DFT results

interface between SiO2 and Si(001), Si dangling bond (backed by three Si, a centre of the Pb family) near the interface, 1.0 Å into the Si from interface 1, Fermi level at the VBM of Si, against H2 molecules by r²SCAN (remark: one site in one model; not checked against measurements) -> E^f (q = 0), H-passivated site as reference 1.17 eV, E^f (q = -1), H-passivated site as reference 1.70 eV